formula; system; theory; remark; a-axis Born effective charge averaged over the V atoms [e]; average Z*_bb(V) [e]; site-averaged BEC of V along c [e]; a-axis Born effective charge averaged over the O atoms [e]; average Z*_bb(O) [e]; site-averaged BEC of O along c [e]
rutile cell of 8 TiO2 formula units in which 1 Y and 1 V occupy Ti sites; lowest-energy configuration found, relaxed to zero stress, space group Cm, parent rutile axes with a ≤ b; PBEsol on r2SCAN+rVV10 geometries; "not checked against measurements; functionals give different forms of the rutile cell"; 5.29; 5.29; 5.87; -2.71; -2.71; -3.16